| Compound | Symmetry | Case | Functional | on-site force constant of Au along the softest direction [eV/Å²] | on-site force constant of Au along the intermediate principal axis [eV/Å²] | Au self-force constant along the stiffest principal axis [eV/Å²] |
|---|---|---|---|---|---|---|
| 4H-SiC | P63mc | Au on C's site, 4H polytype, hexagonal (h) C site, charge +1 | r2SCAN | 16.5 | 16.5 | 29.4 |